formula  system  method  remark  k_B T² d ln k/dT for the reaction from the adsorbed state at 250 °C [eV]  log10[k(250 °C)/s⁻¹] for the adsorbed precursor state reacting  log10 of the backward rate constant (s⁻¹) at 250 °C  lg of the reactive collision probability at the surface at 250 °C
methylated amorphous SiO2 as a model for SiOCH, with 2.8 Si–CH3 nm⁻² and 1.4 OH nm⁻²  reaction O-H* + MoF6 → O-MoF5* + HF, in-plane cell area 1.45 nm², pressure of the gas 10 Pa  transition-state theory on HSE06-D3(BJ)//r²SCAN+rVV10  r2SCAN+rVV10 missed its lab check on sticking probabilities; one patch of a glass that a learned potential made; the slab may have a lower form  0.90  2.3  2.0  -8.9